Formula, System, Theory, Remark, Electron barrier height for polarization directed away from the interface [eV], Electron barrier Φ_e at the interface with positive bound polarization charge [eV], Hole injection barrier at the electrode from which the polarization points away [eV], φ_Bp at the interface where P points from the film into the electrode [eV]
short-circuited Mo(110)/wurtzite Al0.75Sc0.25N(0001)/Mo(110) capacitor, "8 cation planes thick, ordered alloy with zigzag chains of the rarer cation, bcc Mo strained to fit the film, abrupt single-domain model", r2SCAN+rVV10, the same calculation in HSE06 missed its lab check; the electrode is strained by up to 6.3%, 1.44, 2.25, 2.76, 1.95
"shorted SrMoO3(001)/BaTiO3(001)/SrMoO3(001) MFM stack (tetragonal P4mm ferroelectric, MoO2 electrode termination)", "17 cation planes thick, ending in BaO, cubic perovskite SrMoO3 strained to fit the film, abrupt single-domain model", HSE06 band edges on the r2SCAN+rVV10 line-up, "this method missed its lab check; carriers spilled into the film in r2SCAN+rVV10, so barriers and fields reflect a pinned band edge, not the interface", 0.62, 0.06, 2.70, 3.26
a shorted capacitor of tetragonal (P4mm) BaTiO3 (001) between Cr(001) electrodes, "16 cation planes thick, ending in TiO2 below and BaO above, bcc Cr strained to fit the film, single domain, polarized away from the top interface", HSE06 band edges on the r2SCAN+rVV10 line-up, "this method missed its lab check; an interface reacted; carriers spilled into the film in r2SCAN+rVV10, so barriers and fields reflect a pinned band edge, not the interface", -0.05, 0.40, 3.39, 2.94
a shorted capacitor of tetragonal (P4mm) BaTiO3 (001) between Co-ended CoAl(001) electrodes, "16 cation planes thick, ending in TiO2 below and BaO above, CsCl-type CoAl strained to fit the film, abrupt single-domain model, polarized toward the top interface", PBEsol with a finer k-mesh on r2SCAN+rVV10 geometries, "the same calculation in HSE06 missed its lab check; carriers spilled into the film in r2SCAN+rVV10, so barriers and fields reflect a pinned band edge, not the interface", 0.38, -0.14, 1.43, 1.94
a shorted capacitor of wurtzite Al0.67Sc0.33N (0001) between Pt(111) electrodes, "8 cation planes thick, ordered alloy with zigzag chains of the rarer cation, fcc Pt strained to fit the film, abrupt single-domain model, with 1/3 N added for each outermost cation at its top interface, polarized away from the top interface", spin-polarized r2SCAN+rVV10 on geometries relaxed without spin, the same calculation in HSE06 missed its lab check, 2.26, 2.13, 1.02, 1.16
a shorted capacitor of polar (Pca21) Hf0.5Zr0.5O2 (001) between Ti-ended TiC(111) electrodes, "8 cation planes thick, ordered alloy, rock-salt TiC strained to fit the film, abrupt single-domain model, polarization counted from cubic fluorite", LDA on r2SCAN+rVV10 geometries, the same calculation in HSE06 missed its lab check; the film became distorted at an interface, 0.59, 0.41, 3.37, 3.55
a shorted capacitor of tetragonal (P4mm) KNbO3 (001) between Ru-ended RuAl(001) electrodes, "17 cation planes thick, ending in NbO2, CsCl-type RuAl strained to fit the film, abrupt single-domain model", HSE06 band edges on the r2SCAN+rVV10 line-up, "this method missed its lab check; the electrode is strained by up to 5.8%; sensitive to the k-mesh; carriers spilled into the film in r2SCAN+rVV10, so barriers and fields reflect a pinned band edge, not the interface", 0.72, -0.16, 2.18, 3.07
"MFM capacitor at 0 V (ferroelectric: tetragonal P4mm PbTiO3 (001), both electrodes: Ag (001))", "17 cation planes thick, ending in PbO, fcc Ag strained to fit the film, abrupt single-domain model", RPBE on r2SCAN+rVV10 geometries, "the same calculation in HSE06 missed its lab check; the electrode is strained by up to 5.0%; sensitive to the k-mesh; a band edge is near the Fermi level in r2SCAN+rVV10, so carriers may spill into the film", 1.39, 0.02, 0.31, 1.69
a shorted capacitor of polar (Pca21) Hf0.5Zr0.5O2 (111) between Ru(0001) electrodes, "6 cation planes thick, ordered alloy, hcp Ru strained to fit the film, abrupt single-domain model, polarization counted from cubic fluorite, with W in place of all the outermost cations and 1 O added for each outermost cation at its top interface, polarized toward the top interface", r2SCAN+rVV10, the same calculation in HSE06 missed its lab check; the film became distorted at an interface, 1.78, 1.37, 2.88, 3.29
a shorted capacitor of polar (Pca21) Hf0.5Zr0.5O2 (001) between Ti-ended TiN(111) electrodes, "8 cation planes thick, ordered alloy, rock-salt TiN strained to fit the film, abrupt single-domain model, polarization counted from cubic fluorite, with 1/2 F added for each outermost cation at its top interface, polarized away from the top interface", LDA on r2SCAN+rVV10 geometries, the same calculation in HSE06 missed its lab check, 0.45, 0.46, 3.52, 3.51
"shorted SrRuO3(001)/BaTiO3(001)/SrRuO3(001) MFM stack (tetragonal P4mm ferroelectric, RuO2 electrode termination)", "17 cation planes thick, ending in BaO, cubic perovskite SrRuO3 strained to fit the film, abrupt single-domain model, with Pb in place of all the outermost cations at its top interface, polarized away from the top interface", r2SCAN+rVV10, "the same calculation in HSE06 missed its lab check; a band edge is near the Fermi level in r2SCAN+rVV10, so carriers may spill into the film", 0.93, 0.25, 1.28, 1.96
a shorted capacitor of polar (Pca21) Hf0.5Zr0.5O2 (001) between Mo(110) electrodes, "8 cation planes thick, ordered alloy, bcc Mo strained to fit the film, abrupt single-domain model, polarization counted from cubic fluorite, with W in place of all the outermost cations and 1 O added for each outermost cation at its top interface, polarized away from the top interface", RPBE on r2SCAN+rVV10 geometries, the same calculation in HSE06 missed its lab check; the film became distorted at an interface, 1.98, 1.30, 2.20, 2.88